Simulation summary

Crystal  Symmetry  Functional  Remark  Density of states within about 0.2 eV of the Fermi energy [states/eV per atom]
NbV3CN3  P3m1  DFT-PBEsol  doubtful: the average over energy may be far from the value at the Fermi level itself, and can even change the other way  0.430